DFT results

At the r2SCAN meta-GGA level, a substitutional Sb impurity at the Se site (Sb_Se) in KNaSe in F4̄3m (substitution level 1/8) shows a substitution energy E_sub of 3.2 eV.